DFT (LDA) gives CdIn2GeO6 (P-6m2) an average volume per atom of 13 Å^3/atom.
DFT-PBE predicts that cuprous oxide (Cu2O) (Pn-3m, #224) ((001) biaxial strain, ε∥ = +2.4%, ε⊥ = 0) has a calculated lowest direct band-gap energy E_dir of 0.413 eV. Measurements on unstrained Cu2O (cubic, Pn-3m) find a band gap of 2.17 eV (298 K).
MACE-MPA-0 (machine-learned potential) gives Zn3SiSe (P3m1) an E_f of 0.0 eV per atom.
DFT-PBE gives Zn2SnGeN4 (Pc) (+1.5% uniaxial strain along [001], other dimensions held) an average nearest-neighbor distance of 1.977 Å, a shortest N–neighbor distance in the first coordination shell of 1.887 Å and a largest N–ligand distance in the first coordination shell of 2.143 Å.